We ran DSH+SOC on Al₃In₂N₅ (space group R3m, #160) (external pressure of 5 GPa) and found that its computed minimum vertical band gap is 2.597 eV.
When Hg5Zn2Te7 (space group I-4m2) is calculated with Stillinger-Weber (force field) (remark: without LO-TO splitting), the top zone-centre optical mode is 257 cm-1.
When Al₃NP₂ (space group C222, #21) is calculated with GGA-PBEsol, the V/N is 16.4 Å³ per atom.
We ran SCAN0 on layered CoLiO₂ (uniaxially strained by +1.2% along [11̄00]) and found that its computed minimum vertical band gap is 5.943 eV.